{"compound": "monoclinic ordered PbZr0.5Hf0.5O3", "space_group": "Cm", "method": "SevenNet-l3i5 (machine-learned potential)", "remark": "without LO-TO splitting", "highest phonon wavenumber at q = 0 (without LO–TO splitting) [1/cm]": 683}
{"compound": "tetragonal SnTi2PbSe6", "space_group": "P4/mmm", "method": "MACE-MPA-0 (machine-learned potential)", "remark": "without LO-TO splitting", "highest phonon wavenumber at q = 0 (without LO–TO splitting) [1/cm]": 221}